First-principles data

## Cu6InO8 (Fm-3m), (111) surface
r2SCAN meta-GGA results
remark: on the second side of (111), next to Cu
kinetic barrier to dissociative adsorption of O2 gas with the r2SCAN meta-GGA: 1.13 eV
activation barrier Ea for O2(ads) dissociation calculated with the r2SCAN functional: 1.77 eV
O2 dissociation TS energy (r2SCAN): 1.13 eV
r2SCAN final-state (FS) energy of O2 split into neighbouring adsorbates: 0.88 eV